First-principles data

gas-phase dissociative ionization e⁻ + Co(CO)2(NO)(NCMe) → Co(CO)2(NCMe) + NO⁺ + 2 e⁻, NCMe: acetonitrile by PBE0-D3(BJ)//ωB97X-D3(BJ) (remark: not checked against measurements) -> 0 K thermochemical limit for the reaction 11.41 eV
gas-phase dissociative electron attachment e⁻ + W(NtBu)2(NMe2) → W(NtBu)(NMe2)⁻ + NtBu by B2GP-PLYP-D3(BJ)//ωB97X-D3(BJ) (remark: not checked against measurements; a ground state's spin is unsure) -> 0 K thermochemical limit for the reaction 5.12 eV